Calculations on Ag2Zn4Al [R-3m, rhombohedral] with r2SCAN yield a plasma frequency of 7.24 eV, a rms Fermi velocity of 10.3 ×10⁵ m/s, a resistivity times mean free path of 10.7 ×10⁻¹⁶ Ω m², a lowest plasma frequency of 6.75 eV, a highest plasma frequency of 8.13 eV and a resistivity times mean free path along best axis of 9.59 ×10⁻¹⁶ Ω m².

With r²SCAN+rVV10, we obtain for the 57Fe nuclear gamma resonance (NGR) spectrum of FeAlH3 [Cmcm, orthorhombic] an isomer shift against α-iron (Fe) of 0.10 mm/s, a quadrupole splitting (Fe) of 0.81 mm/s, a field gradient Vzz (Fe) of 4.82 ×10²¹ V/m² and a field gradient's asymmetry (Fe) of 0.25.